{"formula": "wurtzite ZnO co-doped with Li (8.33% of cation sites) and Sc (8.33% of cation sites)", "case": "single-domain, fully relaxed Zn40Li4Sc4O48 supercell, one special quasi-random structure", "xc": "GGA-PBEsol", "remark": "not checked against measurements", "piezoelectric constant e33 [C/m²]": 1.20, "piezoelectric constant e31 [C/m²]": -0.67, "piezoelectric constant e15 [C/m²]": -0.43, "piezoelectric constant e31,f of a clamped film [C/m²]": -1.39}
{"formula": "wurtzite CoO(0001) with 5.7 bridging OH per nm² (a model of cobalt's native oxide)", "case": "reaction MoO2Cl2 → MoO2Cl* + Cl*, 1.40 nm² cell", "xc": "rev-vdW-DF2//r2SCAN+rVV10", "remark": "r2SCAN+rVV10 missed its lab check on barriers; includes a rearrangement of the surface; other bonds change too; this method nearly closes the oxide's gap", "activation barrier (from the adsorbed state) [eV]": 0.57}
{"formula": "4H-SiC", "case": "Be substitutional on C (Be(C)), at the k site of C, total magnetic moment 2 μ_B for q = 0 and 1 μ_B for q = -1", "xc": "HISS", "remark": "the same atoms are lower as another defect; the spin is unsure; such barriers missed their lab check, and real ones can be far lower", "Marcus capture barrier (electron capture at charge 0) [eV]": 0.79, "Marcus capture barrier (hole capture at charge -1) [eV]": 1.17}
{"formula": "bare m-HfO2(-111) surface", "case": "one impact of a neutral 5 eV F atom, incidence: normal, impact parameters: 0.80 Å (O, 1.2 Å deep) and 1.59 Å (Hf, 1.2 Å deep), slab temperature: 0 K, depth origin: topmost host atom, positive downward", "xc": "r2SCAN molecular dynamics", "remark": "the total energy wasn't well conserved; one trajectory, not a mean", "kinetic energy of the projectile (at 1.2 fs) [eV]": 5.24, "kinetic energy of the projectile (at 9.8 fs) [eV]": 5.43, "kinetic energy of the projectile (at 18.2 fs) [eV]": 5.63, "kinetic energy of the projectile (at 26.6 fs) [eV]": 5.48, "kinetic energy of the projectile (at 35.6 fs) [eV]": 3.12, "kinetic energy of the projectile (at 41.1 fs) [eV]": 0.59}
{"formula": "pseudomorphic W on Ir(110)", "xc": "RPBE", "remark": "the same calculation in r2SCAN+rVV10 missed its lab check on wetting", "energy per atom to add monolayer 1 from the unstrained bulk metal (negative if it wets) [eV]": -0.02, "energy per atom to add monolayer 2 from the unstrained bulk metal [eV]": 0.53, "energy per atom to add monolayer 3 from the unstrained bulk metal [eV]": 0.26, "change in surface energy from the first monolayer, against the bulk metal [J/m²]": -0.03, "binding energy per atom of the first monolayer against free atoms (positive if bound) [eV]": 7.67, "energy per atom to bury the first monolayer under the substrate's top layer [eV]": -0.75}
{"formula": "AlMe2Cl adsorbed on amorphous SiO2 with 4.1 OH per nm²", "case": "molecularly adsorbed at 0.69 per nm²", "xc": "r2SCAN+rVV10", "remark": "one small patch, and a learned potential made the glass; the surface is metastable, as it has a lower form", "shortest bond from adsorbate Al to surface O [Å]": 1.93, "shortest hydrogen bond (O-H···Cl, from the surface's H to the acceptor) [Å]": 2.20, "largest change in Al-Cl bond length on adsorption [Å]": 0.114, "largest change in Al-C bond length on adsorption [Å]": 0.011}
{"formula": "amorphous In-Ga-Zn-O (In:Ga:Zn = 1:2:1)", "case": "Ga atom (bonded to 5 O at 1.83 to 2.14 Å), no defects, quench #3", "xc": "LAK on r2SCAN geometries", "remark": "such values missed their lab check; a learned potential made the glass", "quadrupole coupling C_Q of ⁷¹Ga [MHz]": -25.6}
{"formula": "the reaction MoO(OH)Br2* → MoO2Br2* + H* on Mo(111)", "xc": "harmonic transition-state theory on RPBE//rev-vdW-DF2", "remark": "only an estimate, as no saddle converged", "log10 of the forward rate constant in s⁻¹ (200 °C)": 8.3, "log10 of the forward rate constant in s⁻¹ (300 °C)": 9.1, "log10 of the forward rate constant in s⁻¹ (400 °C)": 9.6, "log10 of the backward rate constant in s⁻¹ (300 °C, per site at unit coverages)": 0.0}
{"formula": "conversion of [Zr(C3H2O4)(OH)2(H2O)3] to [Zr(C3H2O4)(OH)3(H2O)]⁻ in water by H⁺ dissociation coupled with H2O elimination", "case": "ligand, in any protonation state: malonate", "xc": "DLPNO-CCSD(T)/CBS//B3LYP-D4 plus ωB97M-V/SMD solvation with no outer waters and a literature proton hydration energy", "remark": "the same calculation in ωB97M-V/SMD missed its lab check; the method's mean absolute error on like measurements is 4.4 log units", "pKa at 25 °C": 2.9}
{"formula": "reaction cyclo[CCHCHCHCHCH]* → CHCHCHCHCHC* on Si-terminated tetragonal MoSi2(112)", "xc": "rev-vdW-DF2", "remark": "the surface itself rearranges; a much lower path may exist", "C-C distance in the transition state (breaking bond) [Å]": 2.06, "magnitude of the transition state's imaginary frequency (rigid slab) [cm-1]": 338, "net Bader charge on the adsorbate in the transition state [e]": -1.83, "zero-point correction to the forward barrier [eV]": -0.12}
{"formula": "gas-phase ion-pair dissociation e⁻ + IrFCl3 → IrFCl2⁺ + Cl⁻ + e⁻", "xc": "PBE0-D3(BJ)//ωB97X-D3(BJ)", "remark": "not checked against measurements; a ground state's spin is unsure", "thermochemical threshold energy at 0 K [eV]": 8.76}
{"formula": "α-Al2O3", "sg": "R-3c", "case": "P on O's site, charge +5, P relaxed off the site, like an interstitial beside a vacancy, no free-carrier scattering, 1e20 defects/cm³", "xc": "PBEsol (partly with r2SCAN force constants) + T-matrix and Boltzmann transport", "remark": "the same calculation in r2SCAN missed its lab check on dopants that give free carriers; the defect's scattering is probably a little low", "lattice thermal conductivity at 300 K (perpendicular to c) [W/(m K)]": 21.9, "lattice thermal conductivity at 300 K (along c) [W/(m K)]": 22.3}